Relaxed structures from a DFT study of interstitial C near the interface of SiO2 on 4H-SiC(11-20)

They can include metastable forms and reference structures, such as a clean host or a free molecule. Learned potentials proposed many of the starting structures, and made any amorphous part.

A periodic cell (C81H4O57Si106, charge -2), relaxed in r2SCAN:
248
Lattice="10.6618 0 0 0 10.0772 0 0.455 0.5969 26.1351" pbc="T T T"
C 8.103 2.111 0.507
Si 2.796 0.155 0.626
C 2.819 2.08 0.583
C 6.414 9.522 0.61
Si 8.12 0.204 0.716
Si 4.571 5.19 0.725
C 4.551 7.08 0.653
C 10.047 7.219 0.748
Si 6.347 7.624 0.665
Si 1.016 2.635 0.784
Si 6.329 2.727 0.77
C 0.933 4.529 0.781
C 6.338 4.598 0.812
Si 9.92 5.351 0.795
C 1.082 9.513 0.758
Si 1.169 7.667 0.902
Si 9.018 2.732 2.136
Si 0.125 0.162 2.243
Si 5.438 0.155 2.16
C 5.454 2.044 2.246
Si 3.695 2.674 2.192
C 3.684 4.556 2.236
C 7.275 7.109 2.209
C 3.665 9.62 2.187
C 9.017 9.647 2.217
C 0.119 2.051 2.265
C 9.031 4.62 2.262
Si 1.909 5.166 2.302
Si 7.253 5.228 2.317
Si 3.706 7.714 2.252
Si 9.054 7.76 2.271
C 1.973 7.032 2.376
Si 8.107 0.201 3.738
C 2.8 2.061 3.742
C 8.114 2.07 3.666
C 4.612 7.106 3.744
C 6.346 9.623 3.695
Si 2.8 0.165 3.76
Si 1.013 2.676 3.812
Si 6.357 2.696 3.774
C 1.026 4.559 3.825
C 6.353 4.583 3.811
Si 4.588 5.212 3.782
Si 9.907 5.192 3.835
C 9.914 7.093 3.82
Si 6.367 7.745 3.751
C 1.029 9.596 3.771
Si 1.027 7.709 3.864
Si 0.129 0.135 5.33
Si 5.485 0.171 5.277
C 0.134 2.034 5.321
C 5.483 2.068 5.307
Si 9.002 2.615 5.256
Si 3.712 2.703 5.291
C 8.998 4.442 5.273
C 3.704 4.583 5.313
Si 7.282 5.235 5.344
C 1.991 7.096 5.338
C 7.215 7.139 5.269
Si 3.738 7.725 5.297
C 3.718 9.621 5.283
C 8.967 9.676 5.262
Si 1.922 5.206 5.356
Si 9.046 7.739 5.393
Si 2.872 0.228 6.837
Si 8.12 0.171 6.839
C 2.853 2.096 6.834
C 8.124 2.05 6.837
C 4.597 7.104 6.842
Si 6.37 7.727 6.843
C 10.191 7.811 6.845
C 6.346 9.618 6.831
Si 1.044 2.646 6.864
Si 6.371 2.699 6.854
C 1.05 4.527 6.874
C 6.375 4.587 6.866
Si 9.867 4.933 6.862
Si 4.603 5.215 6.854
C 9.375 6.571 6.851
Si 1.245 7.873 6.87
C 1.145 9.746 6.852
Si 9.049 7.733 8.306
C 10.794 2.041 8.413
C 5.478 2.071 8.401
Si 8.997 2.611 8.42
Si 3.708 2.704 8.378
C 3.707 4.583 8.396
Si 1.925 5.21 8.391
Si 7.284 5.233 8.387
C 1.986 7.1 8.413
C 7.211 7.136 8.419
Si 3.735 7.725 8.389
C 3.714 9.62 8.387
C 8.968 9.667 8.414
Si 5.482 10.249 8.384
Si 10.787 10.216 8.372
C 9.001 4.441 8.451
C 2.795 2.058 9.904
Si 1.015 2.684 9.936
Si 6.35 2.698 9.946
C 1.038 4.573 9.941
C 6.364 4.584 9.939
Si 4.595 5.214 9.928
Si 9.914 5.187 9.896
C 4.592 7.102 9.933
C 9.923 7.083 9.883
Si 1.025 7.718 9.897
Si 6.354 7.739 9.927
C 1.015 9.608 9.93
C 6.335 9.622 9.946
Si 2.792 10.239 9.907
Si 8.103 10.25 9.935
C 8.101 2.044 9.975
Si 3.666 2.68 11.434
Si 3.692 7.712 11.432
Si 9.058 7.723 11.423
C 5.437 2.07 11.496
C 10.773 2.075 11.516
Si 9 2.69 11.468
C 3.695 4.562 11.468
C 9.039 4.576 11.466
Si 1.928 5.21 11.469
Si 7.262 5.209 11.458
C 1.92 7.101 11.462
C 7.284 7.104 11.454
C 3.671 9.603 11.467
C 9.009 9.61 11.463
Si 10.78 10.248 11.462
Si 5.436 10.254 11.46
C 2.732 2.033 12.923
C 4.648 7.035 12.911
C 8.082 2.041 13.012
Si 6.329 2.687 13.041
C 6.379 4.57 13.029
Si 4.598 5.158 13
Si 9.949 5.228 12.965
C 9.951 7.108 12.999
Si 1.068 7.739 13
Si 6.385 7.737 12.95
C 0.996 9.617 13.017
C 6.304 9.628 13.001
Si 2.76 10.229 12.99
Si 8.086 10.219 12.985
Si 1.014 2.721 13.059
C 1.08 4.617 13.055
Si 3.564 2.592 14.44
Si 8.969 2.728 14.448
Si 3.857 7.677 14.401
C 9.036 4.608 14.488
Si 7.284 5.298 14.498
C 2.072 7.204 14.536
C 7.261 7.159 14.51
Si 9.021 7.699 14.517
C 3.72 9.519 14.489
C 8.986 9.553 14.476
Si 10.695 10.213 14.511
C 5.352 2.038 14.576
C 10.714 2.033 14.594
C 3.722 4.496 14.596
Si 1.988 5.323 14.594
Si 5.448 10.219 14.583
H 8.495 9.926 15.381
H 2.872 2.084 15.642
O 4.755 7.262 15.75
O 0.962 5.055 15.835
O 3.057 9.474 15.822
O 5.47 2.694 15.895
O 6.434 5.008 15.872
Si 10.016 5.314 15.912
O 9.702 6.924 15.856
O 0.558 9.468 15.875
O 6.194 9.465 15.852
O 8.447 2.344 15.981
O 0.337 2.425 16.01
Si 4.985 4.285 15.985
Si 6.294 7.816 15.969
Si 1.779 8.404 15.953
Si 9.683 2.811 16.947
O 9.607 4.431 17.231
O 4.356 4.616 17.432
O 6.935 7.483 17.437
O 1.653 7.605 17.35
O 9.672 2.074 18.355
Si 1.73 7.788 18.943
Si 7.164 8.117 18.918
Si 4.556 4.276 18.985
O 8.609 8.868 18.986
O 3.309 8.033 19.219
O 5.861 9.059 19.157
O 3.99 2.815 19.295
O 6.123 4.304 19.358
O 0.634 8.914 19.362
O 3.711 10.43 19.615
O 1.404 6.466 19.832
Si 9.316 2.112 19.923
O 3.761 5.324 19.901
Si 4.407 9.021 19.857
Si 9.837 9.203 20.012
O 7.191 7.074 20.147
O 7.764 2.442 20.177
Si 3.3 1.74 20.251
O 1.708 1.981 20.258
O 9.692 0.658 20.472
O 10.171 3.205 20.745
Si 6.869 3.689 20.659
Si 2.472 5.702 20.794
Si 0.995 2.972 21.321
O 7.735 4.862 21.333
O 1.758 4.393 21.393
O 9.736 8.394 21.396
O 4.591 8.648 21.416
Si 7.173 6.348 21.595
O 5.788 3.249 21.75
O 3.722 1.767 21.805
O 3.015 6.615 22.02
O 5.652 6.358 22.163
Si 4.406 7.37 22.396
Si 5 2.203 22.68
O 8.113 7.002 22.729
O 1.021 2.296 22.796
Si 8.994 8.352 22.831
O 5.916 0.926 22.975
O 7.995 9.583 23.109
Si 7.207 0.665 23.927
O 8.084 2.034 23.909
O 4.402 7.897 23.911
O 4.527 2.897 24.039
O 10.044 3.769 24.037
O 10.134 8.275 23.975
Si 0.861 3.135 24.177
O 2.23 4.021 24.33
O 7.602 4.567 24.427
Si 8.647 3.304 24.755
Si 3.637 3.665 25.139
Si 3.959 8.352 25.394
Si 10.294 8.973 25.428
O 6.477 10.47 25.368
O 4.322 5.095 25.525
Si 7.772 5.793 25.514
O 7.446 7.416 25.452
O 0.951 9.96 25.532
O 3.867 9.993 25.475
O 9.131 10.106 25.508
O 0.76 2.455 25.639
H 6.021 2.892 25.731
O 9.384 5.651 25.676
O 2.468 7.748 25.702
H 1.919 5.525 26.05

A periodic cell (C81H4O57Si106, charge -2), relaxed in r2SCAN:
248
Lattice="10.6618 0 0 0 10.0772 0 0.455 0.5969 26.1351" pbc="T T T"
C 8.063 2.103 0.485
Si 2.761 0.143 0.604
C 2.782 2.068 0.569
C 4.514 7.065 0.641
Si 6.304 7.611 0.643
C 6.376 9.508 0.578
Si 8.076 0.197 0.67
Si 6.289 2.712 0.749
Si 4.533 5.176 0.708
C 10.01 7.212 0.699
C 1.04 9.506 0.707
Si 0.979 2.628 0.76
C 0.896 4.522 0.754
C 6.299 4.584 0.791
Si 9.882 5.342 0.761
Si 1.135 7.66 0.865
Si 5.398 0.137 2.136
Si 8.981 2.719 2.117
Si 0.081 0.158 2.176
C 0.078 2.044 2.239
C 5.421 2.027 2.231
Si 3.657 2.658 2.18
C 3.647 4.542 2.22
C 8.989 4.61 2.236
C 7.229 7.097 2.192
Si 3.675 7.701 2.241
Si 9.008 7.76 2.204
C 3.628 9.606 2.168
C 8.967 9.646 2.164
Si 1.873 5.154 2.276
Si 7.211 5.213 2.292
C 1.94 7.023 2.34
Si 2.743 0.154 3.734
Si 8.071 0.18 3.698
C 2.756 2.049 3.726
C 8.091 2.072 3.68
C 9.876 7.101 3.737
Si 6.331 7.723 3.748
C 0.98 9.597 3.687
C 6.295 9.605 3.687
Si 0.974 2.671 3.788
Si 6.312 2.67 3.768
C 0.982 4.548 3.794
C 6.312 4.562 3.789
Si 4.54 5.191 3.776
Si 9.876 5.201 3.785
C 4.566 7.09 3.757
Si 1 7.704 3.819
Si 10.733 0.161 5.22
C 8.956 9.616 5.192
Si 5.384 0.154 5.269
C 5.433 2.048 5.297
C 0.095 2.054 5.312
Si 3.655 2.67 5.296
Si 8.984 2.676 5.268
C 8.98 4.548 5.288
C 3.661 4.558 5.305
Si 1.885 5.198 5.328
Si 7.213 5.199 5.32
C 1.881 7.065 5.328
C 7.21 7.095 5.277
Si 3.635 7.71 5.308
Si 8.983 7.716 5.282
C 3.601 9.603 5.283
Si 8.047 0.158 6.723
C 0.901 9.563 6.691
C 2.783 2.054 6.841
C 8.117 2.062 6.815
Si 6.338 2.68 6.846
C 6.332 4.567 6.848
Si 4.558 5.209 6.848
Si 9.887 5.17 6.82
C 9.861 7.007 6.757
C 4.555 7.103 6.826
Si 6.337 7.725 6.836
C 6.28 9.615 6.781
Si 1.012 2.671 6.878
C 1.011 4.561 6.859
Si 0.919 7.737 6.897
Si 2.697 10.231 6.862
C 10.552 9.339 7.87
C 8.943 9.476 8.074
Si 9.037 7.687 8.296
C 5.466 2.069 8.391
Si 3.688 2.693 8.382
Si 9.022 2.715 8.394
C 3.684 4.584 8.389
C 9.011 4.595 8.379
Si 1.909 5.238 8.397
Si 7.228 5.211 8.386
C 1.91 7.128 8.386
C 7.224 7.074 8.36
Si 3.678 7.743 8.375
C 3.669 9.632 8.389
Si 5.476 10.246 8.379
C 0.169 2.184 8.47
Si 10.687 0.452 9.124
C 2.83 2.095 9.935
C 8.14 2.099 9.929
Si 6.366 2.69 9.94
C 6.362 4.579 9.936
Si 4.594 5.228 9.924
Si 9.924 5.25 9.917
C 4.6 7.121 9.899
C 9.918 7.143 9.906
Si 1.029 7.815 9.908
Si 6.394 7.761 9.892
C 6.443 9.641 9.889
Si 8.421 10.287 9.859
Si 1.063 2.78 10.003
C 1.053 4.644 9.972
Si 2.884 10.273 9.995
C 1.213 9.656 10.229
C 7.293 7.116 11.439
Si 3.731 7.747 11.434
C 5.487 2.081 11.501
Si 3.713 2.704 11.456
Si 9.029 2.71 11.467
C 3.721 4.589 11.478
C 9.054 4.602 11.463
Si 7.273 5.225 11.457
Si 1.959 5.267 11.498
C 1.95 7.146 11.476
Si 9.065 7.753 11.465
C 3.792 9.63 11.509
C 9.039 9.604 11.543
Si 5.548 10.259 11.452
C 10.806 2.121 11.569
Si 10.81 10.286 11.593
C 2.772 2.055 12.939
C 4.679 7.058 12.915
C 8.12 2.059 13.019
Si 6.37 2.701 13.048
C 6.407 4.587 13.031
Si 4.628 5.185 13.009
Si 9.98 5.254 12.975
C 9.986 7.129 13.019
Si 1.104 7.778 13.029
Si 6.417 7.761 12.95
C 6.36 9.647 13.023
Si 2.819 10.248 13.019
Si 8.13 10.228 13.032
Si 1.054 2.754 13.103
C 1.114 4.65 13.076
C 1.049 9.649 13.14
Si 3.888 7.699 14.408
Si 3.603 2.611 14.454
Si 9.006 2.748 14.455
C 9.068 4.628 14.493
Si 7.318 5.319 14.498
C 7.297 7.178 14.508
Si 9.057 7.726 14.537
C 3.769 9.539 14.515
C 9.033 9.581 14.537
C 5.39 2.056 14.585
C 10.753 2.06 14.642
C 3.754 4.519 14.604
Si 2.018 5.351 14.616
C 2.105 7.227 14.561
Si 5.492 10.236 14.595
Si 10.746 10.236 14.606
H 8.535 9.934 15.446
H 2.908 2.11 15.658
O 4.787 7.274 15.754
O 3.088 9.501 15.837
O 5.505 2.718 15.904
O 6.467 5.032 15.874
O 0.989 5.073 15.853
Si 10.042 5.335 15.924
O 9.727 6.943 15.877
O 6.236 9.478 15.867
O 8.458 2.375 15.983
Si 5.019 4.309 15.986
Si 6.324 7.829 15.965
Si 1.813 8.429 15.979
O 0.589 9.495 15.987
O 0.351 2.461 16.061
Si 9.678 2.843 16.964
O 9.616 4.462 17.246
O 4.382 4.637 17.433
O 6.949 7.481 17.438
O 1.703 7.59 17.358
O 9.626 2.095 18.367
Si 1.745 7.768 18.947
Si 7.168 8.119 18.911
Si 4.563 4.259 18.975
O 8.609 8.877 18.975
O 5.864 9.058 19.163
O 3.996 2.789 19.254
O 3.322 7.999 19.253
O 6.128 4.275 19.362
O 0.645 8.893 19.362
O 3.688 10.408 19.609
O 1.405 6.441 19.827
Si 9.301 2.103 19.937
O 3.762 5.282 19.914
Si 4.41 9.013 19.862
Si 9.845 9.197 19.993
O 7.197 7.07 20.138
Si 3.287 1.733 20.217
O 1.697 1.992 20.226
O 7.749 2.405 20.233
O 9.715 0.651 20.466
Si 6.861 3.671 20.672
O 10.157 3.202 20.751
Si 2.472 5.683 20.792
Si 0.986 2.965 21.307
O 7.731 4.85 21.331
O 1.748 4.384 21.405
O 9.717 8.377 21.37
O 4.599 8.652 21.425
Si 7.165 6.336 21.578
O 3.7 1.775 21.775
O 5.768 3.262 21.766
O 3.012 6.608 22.012
O 5.644 6.346 22.146
Si 4.403 7.362 22.384
Si 4.97 2.198 22.663
O 8.096 6.988 22.722
O 1.005 2.276 22.78
Si 8.969 8.342 22.796
O 5.881 0.915 22.947
O 7.968 9.573 23.077
Si 7.172 0.649 23.892
O 8.046 2.021 23.89
O 4.398 7.877 23.905
O 10.111 8.267 23.937
O 4.485 2.87 24.031
O 10.009 3.751 24.013
Si 0.829 3.119 24.154
O 2.193 4.01 24.32
O 7.56 4.552 24.405
Si 8.61 3.293 24.728
Si 3.6 3.651 25.122
O 6.439 10.448 25.335
O 7.409 7.402 25.437
Si 3.932 8.339 25.375
Si 10.268 8.97 25.38
O 4.286 5.081 25.51
Si 7.731 5.779 25.489
O 0.931 9.947 25.475
O 3.84 9.979 25.458
O 9.103 10.102 25.469
O 0.722 2.443 25.62
O 9.343 5.633 25.65
H 5.978 2.874 25.715
O 2.437 7.735 25.672
H 1.881 5.517 26.023

A periodic cell (C81H4O57Si106, charge -1, net moment 1 μB), relaxed in r2SCAN:
248
Lattice="10.6618 0 0 0 10.0772 0 0.455 0.5969 26.1351" pbc="T T T"
C 8.12 2.136 0.488
Si 2.83 0.18 0.581
C 2.842 2.105 0.554
C 4.575 7.1 0.643
Si 6.366 7.645 0.648
C 6.446 9.54 0.587
Si 8.142 0.232 0.687
Si 1.039 2.667 0.727
Si 6.346 2.746 0.744
C 0.956 4.564 0.746
Si 4.59 5.211 0.701
C 10.07 7.248 0.719
C 1.105 9.538 0.671
C 6.355 4.618 0.794
Si 9.94 5.377 0.767
Si 1.196 7.698 0.869
Si 0.153 0.196 2.128
Si 5.475 0.173 2.135
Si 9.042 2.751 2.108
C 0.142 2.083 2.197
C 5.475 2.061 2.227
Si 3.711 2.692 2.165
C 3.7 4.577 2.214
C 9.045 4.643 2.247
C 7.289 7.128 2.204
Si 3.738 7.744 2.235
Si 9.066 7.795 2.221
C 3.703 9.646 2.153
C 9.042 9.683 2.194
Si 1.932 5.203 2.267
Si 7.266 5.245 2.294
C 2.002 7.068 2.354
C 1.051 9.622 3.632
Si 2.825 0.194 3.713
Si 8.159 0.212 3.736
C 2.809 2.092 3.721
C 8.138 2.104 3.675
Si 1.021 2.746 3.731
C 6.403 9.631 3.686
Si 6.371 2.703 3.752
C 1.037 4.613 3.784
C 6.359 4.597 3.793
Si 4.588 5.233 3.763
Si 9.92 5.233 3.799
C 4.622 7.126 3.758
C 9.923 7.135 3.773
Si 1.044 7.742 3.818
Si 6.394 7.752 3.754
Si 0.138 0.313 5.073
Si 5.523 0.177 5.245
C 10.73 2.173 5.165
Si 9.001 2.736 5.249
C 3.777 9.617 5.22
C 5.508 2.073 5.281
Si 3.738 2.74 5.266
C 3.704 4.616 5.291
C 9 4.599 5.312
Si 7.241 5.23 5.332
C 7.255 7.128 5.305
Si 3.702 7.737 5.308
Si 9.045 7.736 5.328
C 9.062 9.64 5.294
Si 1.901 5.184 5.361
C 1.91 7.121 5.366
C 1.216 0.299 6.487
Si 2.983 0.299 6.726
C 8.146 2.071 6.828
C 2.962 2.165 6.816
Si 1.038 2.307 6.824
Si 6.365 2.683 6.85
C 4.579 7.106 6.845
Si 6.354 7.733 6.847
C 6.365 9.622 6.827
Si 8.152 0.177 6.852
C 1.019 4.49 6.876
C 6.352 4.575 6.862
Si 9.913 5.133 6.869
Si 4.575 5.209 6.857
C 9.858 7.021 6.873
Si 0.985 7.562 6.954
C 0.786 9.291 7.312
C 3.649 9.612 8.349
C 5.483 2.054 8.408
Si 3.72 2.709 8.385
Si 9.011 2.66 8.408
C 9.005 4.542 8.414
C 3.704 4.574 8.411
Si 1.9 5.12 8.412
Si 7.234 5.189 8.406
C 7.218 7.082 8.398
Si 3.662 7.71 8.377
Si 8.99 7.695 8.406
Si 5.451 10.238 8.384
C 10.75 1.985 8.482
C 1.92 7.003 8.468
C 8.902 9.585 8.459
Si 10.656 10.178 8.639
C 2.781 2.047 9.906
Si 4.568 5.202 9.943
Si 9.903 5.177 9.938
C 4.565 7.094 9.921
C 9.9 7.078 9.948
Si 6.336 7.712 9.932
Si 2.758 10.231 9.921
C 8.099 2.044 9.96
Si 0.992 2.653 9.974
Si 6.337 2.673 9.96
C 1.01 4.533 9.976
C 6.345 4.563 9.955
Si 1.02 7.688 9.977
C 6.29 9.599 9.955
Si 8.054 10.228 9.974
C 0.992 9.581 10.092
Si 3.647 2.66 11.448
C 5.423 2.049 11.507
Si 8.988 2.668 11.491
C 3.68 4.543 11.482
C 9.017 4.558 11.483
Si 1.91 5.179 11.502
Si 7.241 5.189 11.482
C 1.909 7.07 11.51
C 7.256 7.087 11.466
Si 3.677 7.696 11.45
Si 9.028 7.715 11.484
C 3.643 9.586 11.479
C 8.974 9.601 11.506
Si 5.402 10.233 11.485
C 10.756 2.053 11.565
Si 10.758 10.234 11.577
C 2.715 2.015 12.939
C 4.626 7.019 12.928
C 8.061 2.027 13.03
C 6.358 4.553 13.044
Si 4.576 5.141 13.022
Si 9.931 5.21 12.996
C 9.931 7.093 13.037
Si 6.36 7.721 12.974
C 6.276 9.612 13.021
Si 2.738 10.212 13.018
Si 8.056 10.207 13.031
Si 0.997 2.703 13.1
Si 6.308 2.669 13.062
C 1.061 4.598 13.086
Si 1.052 7.72 13.053
C 0.975 9.595 13.105
Si 3.834 7.66 14.426
Si 3.545 2.575 14.46
Si 8.952 2.711 14.473
C 9.016 4.591 14.509
Si 7.265 5.281 14.518
C 7.239 7.141 14.524
C 3.699 9.502 14.51
C 8.96 9.54 14.52
C 5.332 2.021 14.595
C 10.699 2.017 14.632
C 3.703 4.479 14.614
Si 1.969 5.304 14.63
C 2.053 7.184 14.573
Si 8.998 7.684 14.557
Si 5.423 10.202 14.609
Si 10.673 10.196 14.586
H 8.461 9.903 15.425
H 2.847 2.068 15.658
O 4.736 7.245 15.768
O 3.021 9.47 15.831
O 5.448 2.678 15.911
O 0.937 5.036 15.864
O 6.415 4.99 15.886
Si 9.991 5.295 15.945
O 9.674 6.904 15.889
O 0.522 9.442 15.949
O 6.174 9.447 15.87
O 8.421 2.326 15.998
O 0.313 2.418 16.041
Si 4.966 4.27 16.006
Si 6.274 7.799 15.99
Si 1.755 8.388 15.991
Si 9.653 2.792 16.974
O 9.573 4.412 17.257
O 4.335 4.616 17.443
O 6.931 7.465 17.445
O 1.651 7.57 17.374
O 9.649 2.04 18.369
Si 7.167 8.118 18.919
Si 4.555 4.278 18.996
Si 1.73 7.785 18.965
O 8.61 8.872 18.97
O 5.862 9.058 19.149
O 3.312 8.025 19.226
O 4.013 2.806 19.296
O 6.127 4.322 19.351
O 0.637 8.921 19.362
O 3.709 10.423 19.615
Si 9.302 2.096 19.939
O 3.752 5.316 19.914
O 1.397 6.473 19.863
Si 4.411 9.018 19.855
Si 9.835 9.2 20.004
Si 3.304 1.737 20.243
O 1.713 1.992 20.234
O 7.751 2.435 20.186
O 7.202 7.082 20.153
O 9.683 0.646 20.495
Si 6.87 3.697 20.65
O 10.165 3.198 20.738
Si 2.47 5.701 20.811
Si 0.993 2.971 21.3
O 7.747 4.861 21.327
O 1.748 4.394 21.402
O 9.724 8.369 21.375
O 4.605 8.642 21.413
Si 7.178 6.344 21.592
O 5.779 3.268 21.736
O 3.719 1.768 21.801
O 3.022 6.611 22.036
O 5.656 6.341 22.152
Si 4.42 7.362 22.388
Si 5.004 2.211 22.659
O 8.102 7.002 22.74
O 1.026 2.291 22.775
Si 8.992 8.348 22.811
O 5.929 0.94 22.954
O 8.012 9.592 23.102
Si 7.22 0.682 23.898
O 8.102 2.049 23.89
O 4.442 7.893 23.904
O 10.14 8.272 23.949
O 4.547 2.906 24.026
O 10.062 3.795 24.013
Si 0.879 3.151 24.137
O 2.247 4.039 24.304
O 7.615 4.583 24.411
Si 8.666 3.323 24.724
Si 3.656 3.69 25.107
O 7.471 7.438 25.447
Si 3.99 8.366 25.372
Si 10.33 8.994 25.378
O 1.011 9.952 25.437
O 3.905 10.007 25.442
O 6.505 10.489 25.351
O 4.341 5.119 25.504
Si 7.789 5.813 25.49
O 9.186 10.141 25.496
O 0.783 2.467 25.598
H 6.034 2.91 25.711
O 9.399 5.669 25.66
O 2.503 7.754 25.689
H 1.933 5.568 26.014

A periodic cell (C81H4O57Si106, charge -1, net moment 1 μB), relaxed in r2SCAN:
248
Lattice="10.6618 0 0 0 10.0772 0 0.455 0.5969 26.1351" pbc="T T T"
C 8.115 2.124 0.495
Si 2.817 0.165 0.611
C 2.834 2.088 0.575
C 4.566 7.087 0.646
Si 6.357 7.633 0.649
C 6.432 9.53 0.595
Si 8.136 0.219 0.685
Si 4.585 5.197 0.712
C 10.066 7.231 0.703
C 1.099 9.524 0.737
Si 1.032 2.646 0.765
Si 6.341 2.733 0.756
C 0.948 4.541 0.766
C 6.35 4.604 0.802
Si 9.935 5.363 0.77
Si 1.189 7.679 0.873
Si 5.458 0.159 2.148
Si 9.032 2.746 2.115
Si 0.14 0.179 2.211
C 5.47 2.049 2.241
Si 3.708 2.679 2.179
C 3.699 4.563 2.23
C 9.043 4.633 2.249
C 7.286 7.117 2.199
Si 3.735 7.722 2.243
Si 9.062 7.775 2.199
C 3.687 9.626 2.18
C 9.029 9.665 2.192
C 0.131 2.065 2.251
Si 1.925 5.175 2.282
Si 7.264 5.233 2.3
C 1.998 7.044 2.353
Si 2.817 0.173 3.743
Si 8.124 0.235 3.705
C 2.809 2.068 3.732
C 8.128 2.101 3.664
C 9.922 7.117 3.737
C 1.043 9.611 3.747
C 6.37 9.623 3.7
Si 1.026 2.693 3.79
Si 6.361 2.702 3.768
C 1.031 4.575 3.807
C 6.366 4.59 3.807
Si 4.596 5.212 3.779
Si 9.919 5.212 3.808
C 4.638 7.109 3.758
Si 1.046 7.719 3.818
Si 6.405 7.739 3.757
Si 9.038 7.876 5.214
C 9.001 9.734 5.226
Si 0.153 0.187 5.291
Si 5.489 0.17 5.276
C 0.148 2.061 5.308
C 5.488 2.066 5.303
Si 9.013 2.638 5.258
Si 3.713 2.697 5.287
C 9.02 4.495 5.287
C 3.704 4.583 5.309
Si 1.919 5.2 5.344
Si 7.281 5.217 5.343
C 1.959 7.1 5.329
C 7.297 7.123 5.303
Si 3.729 7.724 5.297
C 3.716 9.617 5.278
C 10.003 7.688 6.703
Si 2.856 0.203 6.832
Si 8.137 0.16 6.843
C 8.131 2.043 6.835
C 2.853 2.07 6.83
C 4.598 7.102 6.836
Si 1.114 7.866 6.817
C 6.36 9.611 6.829
C 1.096 9.724 6.836
Si 1.061 2.627 6.863
Si 6.369 2.688 6.857
C 1.067 4.487 6.859
C 6.371 4.58 6.864
Si 9.887 4.822 6.912
Si 4.595 5.21 6.855
Si 6.382 7.725 6.855
C 9.655 6.46 7.304
C 10.795 2.038 8.412
C 5.473 2.064 8.401
Si 8.983 2.573 8.447
Si 3.699 2.697 8.381
C 3.69 4.584 8.392
Si 1.897 5.21 8.387
Si 7.268 5.195 8.409
C 1.902 7.116 8.372
C 7.215 7.109 8.411
Si 3.693 7.721 8.374
Si 9.018 7.724 8.406
C 3.698 9.612 8.38
C 8.988 9.653 8.432
Si 5.475 10.24 8.386
Si 10.79 10.233 8.393
C 8.969 4.382 8.487
C 2.788 2.057 9.906
Si 1.007 2.686 9.947
C 1.021 4.576 9.94
Si 4.576 5.204 9.934
Si 9.895 5.195 9.914
C 4.566 7.093 9.916
Si 1.01 7.721 9.93
Si 6.342 7.723 9.928
C 1.011 9.611 9.939
C 6.328 9.607 9.942
Si 2.788 10.238 9.917
C 8.087 2.019 9.993
Si 6.339 2.684 9.96
C 6.347 4.573 9.951
C 9.912 7.107 9.976
Si 8.101 10.233 9.965
Si 3.656 2.676 11.444
Si 3.685 7.707 11.439
C 5.428 2.062 11.502
C 10.764 2.075 11.52
Si 8.989 2.686 11.487
C 3.681 4.557 11.472
C 9.025 4.574 11.481
Si 1.914 5.207 11.479
Si 7.248 5.204 11.476
C 1.915 7.098 11.47
C 7.266 7.1 11.463
Si 9.043 7.729 11.492
C 3.664 9.598 11.469
C 8.997 9.61 11.493
Si 5.429 10.246 11.47
Si 10.771 10.248 11.48
C 2.722 2.029 12.927
C 4.636 7.031 12.915
C 8.071 2.042 13.027
C 6.365 4.566 13.039
Si 4.584 5.154 13.012
Si 9.934 5.225 12.989
C 9.939 7.105 13.046
Si 1.056 7.736 13.019
Si 6.372 7.733 12.966
C 0.985 9.614 13.026
C 6.293 9.624 13.009
Si 2.751 10.226 12.999
Si 8.073 10.221 13.013
Si 1.004 2.719 13.069
Si 6.318 2.683 13.055
C 1.067 4.616 13.062
Si 3.551 2.588 14.449
Si 3.844 7.674 14.409
Si 8.96 2.726 14.467
C 9.022 4.605 14.507
Si 7.271 5.295 14.514
C 2.062 7.201 14.544
C 7.247 7.155 14.521
C 3.708 9.516 14.494
C 8.973 9.554 14.5
Si 10.684 10.211 14.527
C 5.339 2.034 14.584
C 10.707 2.031 14.601
C 3.708 4.492 14.603
Si 1.975 5.32 14.607
Si 9.008 7.698 14.558
Si 5.435 10.216 14.595
H 8.489 9.935 15.406
H 2.854 2.078 15.646
O 0.947 5.056 15.843
O 4.74 7.256 15.753
O 3.046 9.473 15.824
O 5.454 2.69 15.901
O 6.419 5.004 15.882
Si 10 5.311 15.938
O 9.677 6.92 15.897
O 0.549 9.461 15.885
O 6.18 9.46 15.859
O 8.444 2.334 15.996
O 0.335 2.425 16.013
Si 4.97 4.282 15.997
Si 6.278 7.812 15.982
Si 1.771 8.4 15.966
Si 9.684 2.8 16.961
O 9.601 4.418 17.25
O 4.337 4.619 17.438
O 6.923 7.477 17.443
O 1.651 7.595 17.356
O 9.689 2.054 18.362
Si 1.731 7.79 18.95
Si 7.162 8.126 18.917
Si 4.55 4.277 18.99
O 8.608 8.875 18.966
O 3.313 8.026 19.217
O 5.86 9.069 19.152
O 4.013 2.803 19.289
O 6.119 4.326 19.356
O 0.636 8.924 19.354
O 3.695 10.423 19.623
O 1.398 6.476 19.848
Si 9.313 2.105 19.927
O 3.743 5.308 19.912
Si 4.407 9.021 19.854
Si 9.835 9.204 19.996
Si 3.302 1.743 20.245
O 1.712 2.003 20.246
O 7.761 2.448 20.157
O 7.196 7.091 20.153
O 9.682 0.651 20.483
Si 6.874 3.698 20.645
O 10.163 3.198 20.753
Si 2.463 5.704 20.806
Si 0.991 2.977 21.317
O 7.747 4.865 21.322
O 1.737 4.405 21.414
O 9.725 8.377 21.37
O 4.601 8.643 21.411
Si 7.18 6.348 21.59
O 5.801 3.255 21.744
O 3.722 1.78 21.802
O 3.021 6.614 22.03
O 5.659 6.348 22.159
Si 4.418 7.366 22.387
Si 5.007 2.21 22.665
O 8.114 6.999 22.736
O 1.027 2.29 22.791
Si 8.996 8.351 22.806
O 5.917 0.928 22.965
O 8.002 9.583 23.101
Si 7.21 0.668 23.905
O 8.089 2.036 23.901
O 4.433 7.898 23.904
O 10.152 8.289 23.94
O 4.545 2.902 24.034
O 10.055 3.776 24.029
Si 0.871 3.136 24.163
O 2.239 4.023 24.327
O 7.606 4.571 24.417
Si 8.655 3.31 24.732
Si 3.65 3.672 25.122
O 7.463 7.424 25.449
Si 3.981 8.359 25.376
Si 10.321 8.989 25.384
O 6.49 10.475 25.358
O 4.332 5.102 25.52
Si 7.782 5.8 25.495
O 0.981 9.972 25.507
O 3.89 9.999 25.467
O 9.158 10.12 25.489
O 0.768 2.462 25.632
H 6.027 2.893 25.725
O 9.392 5.653 25.664
O 2.489 7.754 25.684
H 1.933 5.534 26.033
